First-principles data

compound  space group  case  method  remark  result
Fe2MnTi3  P4/mmm, no. 123  -  r2SCAN meta-GGA  doubtful  net moment 0.11 μB/atom
Nb3Si5C8  P3m1  -1.2% uniaxial strain along [1-100]  SevenNet-0 (machine-learned potential)  -  energy relative to the unstrained cell 1.148 meV/atom; uniaxial stress, positive in tension -2.578 GPa
CaMnAsH  P4/nmm  at 5 GPa  PET-OMat-S (machine-learned potential)  -  volume 14.3 Å³/atom
Ca2MnN3  P-1  -  DFT (PBEsol)  -  largest spin moment on one atom 0.645 μB
Al2FePd  P4/mmm, no. 123  -  HSE06 hybrid DFT  -  density of states within about 0.2 eV of the Fermi level 0.170 states/eV per atom; mean Fermi velocity 7.720 10⁵ m/s; shear modulus (Hill average) 107.4 GPa; Young's modulus (Hill average) 270.0 GPa; elastic constant C11 303.1 GPa; elastic constant C12 145.2 GPa
GeMoN4Na2  I-4, no. 82  -  DFT (PBEsol)  -  elastic Debye temperature 434.6 K
Cd4S5Zn  I-4m2, no. 119  (001)-plane biaxial strain: -2.4%  DFT (PBEsol)  -  volume 23.2 Å³/atom
barium hexafluorostannate (BaSnF6)  Fm-3m, no. 225  (111)-plane biaxial strain: +1.6%  r2SCAN meta-GGA  -  volume 23.7 Å³/atom
PtCuAl3  I4mm  -  PET-OMat-S (machine-learned potential)  without LO-TO splitting  top optical phonon 401 cm-1
Mg3Pt3Zn2  Immm, no. 71  -  PET-OMat-S (machine-learned potential)  -  energy of formation -0.68 eV/atom
Al2C3Zr5  R-3m, no. 166  -  r2SCAN meta-GGA  -  lattice constant a 3.329 Å; lattice constant c 51.78 Å; density 5.474 g/cm³; mean distance to the nearest neighbour 2.442 Å
CrCu3La2P4  P-4m2, no. 115  -  LDA+SOC  -  net moment 0.41 μB/atom